Within ωB97M-V/SMD//B3LYP-D4, the 2nd TS of Zn-Se scission in ZnSe wet etching (etchant HBr, water solvent, cluster model Zn(OH)(H₂O)₂-SeH) (3 further explicit waters, etchant at 1 mol/L, its parts already together, a path on which the metal first binds the new group; at this point: Zn-Se breaks) is found to have a WBI(Zn–Se_leaving) of 0.07, an IAO atomic charge at the Zn centre of 1.49 e and a charge of the departing Se atom in the intrinsic atomic orbital basis of -0.84 e.